Q: What does RPBE//rev-vdW-DF2 give for the reaction Al(N(CH3)2)3* → Al(N(CH3)2)2* + N(CH3)2* on Al/Ni-terminated NiAl(110) precovered with 4.3 N(CH3)2 per nm² (simulation cell of 1.64 nm² in the surface plane) (remark: the barrier may be far too high, as the path may not begin at the reactant's lowest pose; the saddle has no imaginary mode on a rigid slab; the layer rearranges into a higher form than its reference, and a lower one may exist; the search may have missed a lower arrangement of the layer)?
A: The Ea,app (from the gas-phase reactant) is 5.92 eV.

Q: What does DFT-r2SCAN give for a defect pair of O substituting for C and Ti substituting for Si in 4H-SiC (space group #186) (4H polytype, charge 0, on the C site with 4 Si at 1.88 to 1.90 Å and the Si site with 4 C at 1.88 to 1.89 Å, atom: Ti with 3 C at 2.00 to 2.24 Å and 1 O at 2.10 Å, part of the defect) (remark: the ground state's spin is unsure)?
A: The ground-state Bader charge of Ti is 1.69 e.

Task: estimate the LAK with a full core hole on r2SCAN geometries result for an O atom (neighbours Ga at 1.96 Å (which has 4 O), Zn at 1.97 Å (4 O), Zn at 2.14 Å (4 O), Zn at 2.14 Å (4 O); 1.78 Å from the defect) at an O vacancy (charge +2; the missing O was bonded to 1 Ga and 3 Zn; nearest metals Ga at 1.8 Å, Zn at 2.0 Å, Zn at 2.3 Å, Zn at 2.5 Å and Ga at 2.9 Å) in amorphous In-Ga-Zn oxide (In:Ga:Zn = 1:1:4) (1 eV broadening, energy scale calibrated to ZnO's measured peak) (remark: such values missed their lab check; a learned potential made the glass).
Answer: leading-edge position of the O K-edge XAS at σ_abs = 0.25 Mb 531.83 eV, absorption-weighted mean photon energy ⟨E⟩ at the O K edge from 528 to 548 eV 538.25 eV and O K-edge absorption peak energy (single peak) 533.6 eV

Q: What does r2SCAN-D4/SMD//B3LYP-D4 with 12 explicit outer waters give for the conversion of [Zr(OH)2(H2O)6]²⁺ to [Zr(C2H3O2)(OH)(H2O)5]²⁺ in water with uptake of one C2H4O2 and loss of 2 H2O (ligand, in any protonation state: acetate) (remark: not checked against measurements, and ωB97M-V/SMD's mean absolute error on binding constants is 2.5 log units)?
A: The log10(Keq) at T = 25 °C is 3.2.

Task: estimate the r2SCAN+rVV10 result for wz-Zn0.67Mg0.33O alloyed with Se at an anion fraction of 8.33% (zero pressure, single Zn32Mg16O44Se4 SQS realization, uniform (no nucleation or domain walls) switching through the layered hexagonal structure).
Answer: transition-state cell volume normalised by the number of cation sites 23.97 Å³, c/a ratio at the transition state 1.279 and calculated energy band gap (at the transition state) 1.7 eV

Task: estimate the r2SCAN on HSE06 geometries result for a defect pair of La substituting for Hf and a Si antisite on the Hf site in hafnon (HfSiO4) (charge -2, spin 1/2, about C1 symmetry, nucleus: O with 2 Si at 1.64 to 1.77 Å and 1 La at 2.41 Å, 1.77 Å from the atom with the most spin).
Answer: ¹⁷O quadrupolar coupling constant CQ -4.90 MHz and atomic spin population (Voronoi partitioning) 0.053 electrons

Q: What does ωB97X-D3(BJ) give for gas-phase abstraction from SiH(CH3)3 by atomic bromine to form Si(CH3)3 and HBr?
A: The S(products) − S(reactants) at 298 K and 1 bar is 29.4 J/(mol K) and the zero-point energy correction to the reaction enthalpy is -8.2 kJ mol⁻¹.

Task: estimate the optB88-vdW//rev-vdW-DF2 result for the decomposition of adsorbed Mo(NH2)(PF3)5 to adsorbed Mo(NH2)(PF3)4 and PF3 over the Mo/N-terminated (001) surface of β-Mo2N (remark: the same calculation in rev-vdW-DF2 missed its lab check).
Answer: forward activation barrier from the adsorbed reactant 0.70 eV